DFT results

monoclinic Zr2Ta (C2/m); r²SCAN; modulus of elasticity in shear: 41.5 GPa; modulus of elasticity: 110 GPa; ν: 0.33; ρ_calc: 9.32 g/cc; bulk modulus: 105 GPa; elastic anisotropy index Aᵁ: 0.23